Crystal, Symmetry, Case, Functional, Remark, Electron effective mass [m_e]
Rb2Na2Pb4SbAs3, Cm, -, PBEsol, doubtful: the gap is so narrow that the bands may be inverted, 0.24
hexagonal strontium nickelate, P63/mmc, -, r²SCAN, -, 1.37
ScSbSe2Te, Cm, -, rVV10, -, 0.50
RbAu2PSe4, I222, -, GAM, -, 0.33
FrTlCl3, Fm-3m, -, HISS, -, 0.35
Sn3S4Se2, C2/m, "freestanding sheet, thickness 1 layer", r2SCAN+D3(BJ), doubtful, 0.35
Zn2OS, I-42d, -, r2SCAN+rVV10, -, 0.18
double perovskite CaHe2ZrF6, -, -, r2SCAN+D3(BJ)-ATM, doubtful, 3.11
BeHg3S4, I-42m, -, PBEsol, -, 0.07
K5RbAu2Br4, C2, -, PBEsol, doubtful, 0.77
Bi3Sb5O4S8, Imm2, -, r2SCAN+D3(BJ), doubtful: the gap is so narrow that the bands may be inverted, 0.26
Mn2GeI6, P-31m, -, r²SCAN, not the ground state; doubtful, 2.37